Computed values

1. Hf4 Mg1 Se8 [R-3m], Zr_Hf (site 1 of 2), 1 of 8 replaced: optPBE-vdW (remark: doubtful: it includes the strain energy of another functional's geometry) ΔE_sub -0.32 eV